According to DFT (r2SCAN), a (1 1 0)-oriented orthorhombic In2AlAs3 surface (space group Cmc2_1) (film thickness 12.4 Å) has an ionization potential of 5.39 eV.
At the DFT (r2SCAN) level, a (1 0 0)-oriented monoclinic RhAgTe4 surface (space group P2/m) (film thickness 10.2 Å) shows a theoretical band gap of 0.00 eV.
According to sX-LDA, the (001) surface of InGa2AlO6 (space group C2/c) (10.4 Å film) has a theoretical band gap of 2.97 eV.
At the HSE12 level, tetragonal Mg2LaZn2 (space group I4/mmm) shows a density of states within about 0.2 eV of the Fermi level of 0.596 states/eV per atom.
At the hybrid DFT (HSE06) level, a (11-20)-oriented trigonal HfTi3Bi2P2 surface (space group P3m1) (film thickness 9.2 Å) shows a theoretical band gap of 0.00 eV.
At the PBEsol+DMFT level, an In dopant on a Mg site in hexagonal Mg2Ni3As (space group P6_3/mmc) (substitution level 1/12) shows a largest lasting moment of a d shell in the paramagnet of 0.083 μB and a largest instantaneous moment of a d shell of 0.960 μB.
According to r²SCAN+D3(BJ), a sheet of monoclinic Ca2HgBr6 (space group C2/m) (2 ML) has a mean electron effective mass of 0.58 electron masses.
At the DFT (PBEsol) level, LaRhSi2 (space group Cmcm) shows a volume of 18.8 Å³ per atom.
According to DFT (r2SCAN), Au substituting for Cu in YCu2Zn3 (space group P6/mmm) (1 in 12) has a lattice constant a of 5.130 Å, a lattice constant c of 4.170 Å, a mean distance from the doped site to its 6 nearest neighbours of 2.631 Å and a change in volume per atom of 1.319 %.
According to DFT (PBEsol), Ag2VAsO6 (space group P-1) has a theoretical widest gap near the Fermi level of 1.218 eV and a theoretical gap between filled and empty levels of 1.218 eV.
According to rev-vdW-DF2, a (110) film of LaYRuCu (about 7 Å thick) has a work function of 3.41 eV.
At the BLYP level, a Ge dopant on a Sn site (site 2 of 2) in trigonal SnSi3 (space group P3m1) (substitution level 1/8) shows a density of states within about 0.4 eV of the Fermi level of 0.069 states/eV per atom.
According to DFT (r2SCAN), orthorhombic GaAlAs2 (space group Imm2) has a volume of 18.7 Å³ per atom.
According to DFT (LDA), HfGeO4 (space group I41/a) has a theoretical widest gap near the Fermi level of 4.134 eV and a theoretical gap between filled and empty levels of 4.134 eV.
At the DFT (r2SCAN) level, neutral Al on the Ti site (next to 2 Al and 10 Ti) in cubic Ti7Al (space group Fm-3m) (Ti-rich limit, 32-atom supercell) shows a formation energy of -0.26 eV.
At the LAK level, ilmenite cadmium metastannate shows a theoretical widest gap near the Fermi level of 1.892 eV and a theoretical gap between filled and empty levels of 1.892 eV. As measured, it has a band gap of 3.07 eV (ilmenite).
According to DFT (r2SCAN), triclinic ScAlTa2O8 (space group P1) (remark: doubtful) has a hole mass (harmonic mean over directions) of 3.156 m_e.
At the v2-sregTM level, a sheet of rhombohedral Bi3Te4 (space group R-3m) (1-layer) shows a density of states within about 0.2 eV of the Fermi level of 0.483 states/eV per atom.
According to DFT (r2SCAN), a (1 0 0)-oriented tetragonal Ti2Pt surface (space group I4/mmm) (film thickness 6.3 Å) has a mean distance to the nearest neighbour of 2.574 Å, a distance between the film's outermost nuclei of 4.584 Å and a shortest distance between two atoms of 2.557 Å.
According to hybrid DFT (HSE06), a (100) film of Hf2IrCo2 (about 10 Å thick (on the ordered crystal's own axes), with Ru for the outermost Co) has a density of states within about 0.2 eV of the Fermi level of 0.544 states/eV per atom.
At the DFT (r2SCAN) level, Ni substituting for Ru in Sc3RuAl2 (space group P4/mmm) (1 in 4) shows a lattice constant a of 3.297 Å, a lattice constant c of 10.04 Å, a mean distance from the doped site to its 8 nearest neighbours of 2.773 Å and a change in volume per atom of -0.385 %.
At the r²SCAN+rVV10 level, the (001) surface of CoPt2 (space group I41/amd) (5.7 Å film) shows a density of states within about 0.2 eV of the Fermi level of 0.955 states/eV per atom, a spin polarisation near the Fermi level of -57.20 % and a largest spin moment on one atom of 2.323 μB.
At the DFT (PBEsol) level, tetragonal Sr2TiO3F2 (space group P4/nmm) shows an elastic constant C13 of 74.16 GPa, an elastic constant C33 of 111.7 GPa, an elastic constant C44 of 36.34 GPa, a Poisson's ratio (Hill average) of 0.312, a longitudinal speed of sound in a polycrystal of 5.734 km/s and a transverse speed of sound in a polycrystal of 2.994 km/s.
At the vdW-DF2 level, a (1 1 0)-oriented cubic TiFeIrGa surface (space group F-43m) (film thickness 10.5 Å) shows a net magnetic moment of 0.15 μB per atom.